Simulation summary

Q: What does PBEsol ΔSCF on r2SCAN+rVV10 geometries give for a surface Rh atom (bonded to 9 Rh, and to C of the adsorbate; 0.1 Å above the adsorbate-free surface's top heavy atom) beside the adsorbed product of the step SiMe3* → SiMe2* + Me* (earlier: SiMe3(NMe2) dissociates at its bond to NMe2) on clean Rh(111) surface (at a coverage of 1.01/nm²) (remark: its lab check passed, but had no case like this; the product may have lower forms)?
A: The BE(Rh 3d5/2) relative to the Fermi edge with single-line experimental calibration is 307.07 eV and the Rh 3d5/2 BE shift from the substrate signal is -0.15 eV.